{"compound": "Mn₃Co₄Ge", "space_group": "No. 139", "method": "DFT (r2SCAN)", "elongation of the equilibrium crystal shape": 1, "flatness of the crystal's equilibrium form": 1.03, "dominant facet family's share of the equilibrium crystal shape (ECS) area [%]": 20, "surface energy weighted by Wulff facet area fractions [J/m^2]": 2.207, "nanoparticle formation energy (size 5 nm) [eV atom⁻¹]": 0.003, "Wulff crystal sphericity": 0.96}
{"compound": "Sr₂EuSbO₆", "space_group": "No. 14", "method": "DFT (r2SCAN)", "elongation of the equilibrium crystal shape": 1.007, "flatness of the crystal's equilibrium form": 1.02, "dominant facet family's share of the equilibrium crystal shape (ECS) area [%]": 24, "surface energy weighted by Wulff facet area fractions [J/m^2]": 1.17, "nanoparticle formation energy (size 5 nm) [eV atom⁻¹]": -2.601, "Wulff crystal sphericity": 0.94}